Calculated properties

crystal, symmetry, method, remark, energy of mixing from Li4GeO4 and Li4GeS4 in the Cmcm structure [meV/atom]
Li4GeS3O, Cmc21, vdW-DF, doubtful: the cell and its end members may not have kept one structure, 56.31